## ilmenite-type MgGeO3 [R-3], In substituting for Mg, 1 in 8
PBEsol results
energy of substitution: 4.93 eV

## Ta3RuSe8 [Cm], I substituting for Se (site 2 of 4), 1 in 16
r2SCAN+rVV10 results
cell length a: 6.838 Å
cell parameter along the b axis: 25.93 Å
lattice constant c: 3.467 Å
mean distance between the dopant and its 3 nearest neighbours: 2.857 Å
volume change per atom: 2.645 %